DFT results

When monoclinic CuMoF₅ (C2/c, #15) is calculated with r2SCAN+U, the D_calc is 4.39 g/cm3 and the energy relative to the most stable decomposition products is 35 meV per atom. When triclinic BaIr₂O₅ (P1̄, #2) is calculated with r2SCANh, the net spin moment is 0.0 Bohr magnetons per atom. We ran r2SCAN on cubic Sc₂TiS₄ (Fd3̄m, #227) and found that its largest site-resolved magnetic moment is 1.33 Bohr magnetons, its magnetization is 0.00 T and its FM stabilisation energy against the most favourable competing order is -17 meV per magnetic atom. We ran r2SCAN+U on orthorhombic Mg₃NiFe₂O₄(BO₃)₂ (Pbam, #55) and found that its D_calc is 4.12 g/cm3 and its energy relative to the most stable decomposition products is 8 meV per atom. When orthorhombic HfZr₃C₂ (Imm2, #44) is calculated with r2SCAN, the D_calc is 7.66 g/cm3, the energy relative to the most stable decomposition products is 6 meV per atom, the E_coh per atom is 7.19 eV atom⁻¹ and the DOS at the Fermi level is 0.30 per eV per atom. We ran r2SCAN on Ba3Ca2O5 (P-3m1) and found that its calculated E_g^dir is 3.25 eV. We ran r2SCAN on rhombohedral dysprosium orthoferrite (R3c, #161) and found that its energy relative to the most stable decomposition products is 50 meV per atom. When monoclinic InNbTe₃ (Pc, #7) is calculated with r2SCAN+rVV10, the calculated band gap E_g is 0.4 eV. When tetragonal Li₆Nb₄Mn₅H₃₀ (I4, #79) is calculated with r2SCAN, the average volume per atom is 7 Å³ per atom. When CeMnInCl6 (P42nm) is calculated with r2SCAN+U (remark: not an altermagnet), the current spin polarization along the optimal direction is 0.00 %, the max. AM spin splitting is 0.00 eV and the mean altermagnetic spin-splitting energy ⟨ΔE⟩ is 0.000 eV. When rhombohedral Li₇O₂ (R3̄m, #166) is calculated with r2SCAN, the D_calc is 1.26 g/cm3, the energy relative to the most stable decomposition products is 96 meV per atom, the E_coh per atom is 3.08 eV atom⁻¹ and the DOS at the Fermi level is 0.17 per eV per atom. We ran r2SCAN on the (103) surface of Ag2HgZnF4 (I-42m) (remark: perhaps lowered by a distortion) and found that its E_surf is 0.1 J/m^2. We ran r2SCAN on cubic TaPdGa (F4̄3m, #216) and found that its D_calc is 11.09 g/cm3 and its E_coh per atom is 5.22 eV atom⁻¹. We ran anisotropic Eliashberg theory in r2SCAN on MgPd2 (Pnma) and found that its anisotropic Migdal–Eliashberg critical temperature T_c calculated with r²SCAN is 0.0 K. When tetragonal MgMoF₈ (P4̄2₁m, #113) is calculated with r2SCAN+rVV10, the average volume per atom is 13 Å³ per atom. When monoclinic lithium iron(III) pyrophosphate (P2₁, #4) is calculated with r2SCAN+U, the bulk modulus B_0 is 68 GPa. When monoclinic BaSrFeWO₆ (Cm, #8) is calculated with r2SCAN+U, the D_calc is 7.06 g/cm3 and the energy relative to the most stable decomposition products is 12 meV per atom. When AuInGa2O6 (P-1) is calculated with r2SCAN, the average volume per atom is 11 Å³ per atom. When monoclinic FeGa₂Sn (Cm, #8) is calculated with r2SCAN, the heat of formation is 0.0 eV atom⁻¹. When monoclinic Al₂RhSe₅ (P2₁/c, #14) is calculated with r2SCAN+rVV10, the D_calc is 5.30 g/cm3, the energy relative to the most stable decomposition products is 160 meV per atom, the E_coh per atom is 4.01 eV atom⁻¹ and the DOS at the Fermi level is 0.27 per eV per atom. We ran r2SCAN on BaAs2O6 (R3) and found that its average volume per atom is 13 Å³ per atom. We ran r2SCAN+rVV10 on tetragonal NiGaSbS₄ (P4₁22, #91) and found that its D_calc is 4.47 g/cm3, its energy relative to the most stable decomposition products is 102 meV per atom and its E_coh per atom is 3.75 eV atom⁻¹. When orthorhombic OsSbTe (Pbca, #61) is calculated with r2SCAN+rVV10, the net spin moment is 0.0 Bohr magnetons per atom. When orthorhombic CaCu₄O₃ (Pmmm, #47) is calculated with r2SCAN, the average volume per atom is 12 Å³ per atom.